First-principles data

## intermetallic Ni3Ga2Al [P4/mmm, #123]
r²SCAN results
E_f: -0.47 eV/atom